Compound	Symmetry	Case	Theory	a [Å]	Lattice constant c [Å]	Calculated density [g/cm3]	Nearest-neighbor distance averaged over all atoms [Å]	Minimum first-shell distance around In [Å]	Distance from indium to the furthest atom in its first coordination sphere [Å]
In5AlP6	P-4m2	at 6 GPa	PBEsol	4.013	16.96	4.784	2.443	2.476	2.485